First-principles data

At the DFT-r2SCAN level, CrNiRuAl intermetallic (F-43m) shows a mean atoms-in-molecules (AIM) charge on Cr of 0.81 e, a mean atoms-in-molecules (AIM) charge on Ni of -0.83 e, a mean atoms-in-molecules (AIM) charge on Ru of -1.87 e and a mean atoms-in-molecules (AIM) charge on Al of 1.89 e. According to DFT-r2SCAN, CaLa3Cu2 intermetallic (Pmc2_1) has a mean atoms-in-molecules (AIM) charge on Ca of 1.22 e, a mean atoms-in-molecules (AIM) charge on La of 0.83 e and a mean atoms-in-molecules (AIM) charge on Cu of -1.86 e. At the DFT-r2SCAN level, Ti4Bi2N (titanium bismuth nitride) (I4/mmm) shows a mean atoms-in-molecules (AIM) charge on Ti of 1.18 e, a mean atoms-in-molecules (AIM) charge on Bi of -1.37 e and a mean atoms-in-molecules (AIM) charge on N of -1.98 e. At the r²SCAN+rVV10 level, Ag5AlCl8 (silver aluminum chloride) (I-4m2) shows a mean atoms-in-molecules (AIM) charge on Ag of 0.55 e, a mean atoms-in-molecules (AIM) charge on Al of 2.46 e and a mean atoms-in-molecules (AIM) charge on Cl of -0.65 e. According to DFT-r2SCAN, CoCuGe (P4/nmm) has a mean atoms-in-molecules (AIM) charge on Co of -0.11 e, a mean atoms-in-molecules (AIM) charge on Cu of 0.16 e and a mean atoms-in-molecules (AIM) charge on Ge of -0.05 e. At the r²SCAN+rVV10 level, ZrH2Cl6 (C2/c) shows a mean atoms-in-molecules (AIM) charge on Zr of 2.42 e, a mean atoms-in-molecules (AIM) charge on H of 0.36 e and a mean atoms-in-molecules (AIM) charge on Cl of -0.52 e. At the DFT-r2SCAN level, CaAgIn6 intermetallic (Cmmm) shows a mean atoms-in-molecules (AIM) charge on Ca of 1.31 e, a mean atoms-in-molecules (AIM) charge on Ag of -0.40 e and a mean atoms-in-molecules (AIM) charge on In of -0.15 e. According to r²SCAN+rVV10, CsErNb6Br18 (cesium erbium niobium bromide) (P-31c) has a mean atoms-in-molecules (AIM) charge on Cs of 0.90 e, a mean atoms-in-molecules (AIM) charge on Er of 2.04 e, a mean atoms-in-molecules (AIM) charge on Nb of 1.23 e and a mean atoms-in-molecules (AIM) charge on Br of -0.57 e. At the DFT-r2SCAN level, CrFe2Pt intermetallic (P4/mmm) shows a mean atoms-in-molecules (AIM) charge on Cr of 0.82 e, a mean atoms-in-molecules (AIM) charge on Fe of 0.28 e and a mean atoms-in-molecules (AIM) charge on Pt of -1.38 e. According to DFT-r2SCAN, Sr3Mg4In2 intermetallic (C2/m) has a mean atoms-in-molecules (AIM) charge on Sr of 1.26 e, a mean atoms-in-molecules (AIM) charge on Mg of 0.34 e and a mean atoms-in-molecules (AIM) charge on In of -2.42 e. At the DFT-r2SCAN level, In3GaF6 (indium gallium fluoride) (Fm-3m) shows a mean atoms-in-molecules (AIM) charge on In of 0.94 e, a mean atoms-in-molecules (AIM) charge on Ga of 2.18 e and a mean atoms-in-molecules (AIM) charge on F of -0.83 e. At the DFT-r2SCAN level, TcP3 (technetium phosphide) (Pnma) shows a mean atoms-in-molecules (AIM) charge on Tc of 0.45 e and a mean atoms-in-molecules (AIM) charge on P of -0.15 e.